DFT results

formula & space group & system & functional & a-axis lattice constant [Å] & b-axis length [Å] & unit-cell parameter c [Å] & average distance from the dopant site to its 6 nearest neighbors [Å] & ΔV_atom/V_atom [%] \\
\hline
InSc3Y2N6 & P2/m, #10 & point defect C(N) (next to 4 Sc and 2 Y), 1 in 12 & r²SCAN & 5.748 & 3.314 & 8.088 & 2.370 & 0.967 \\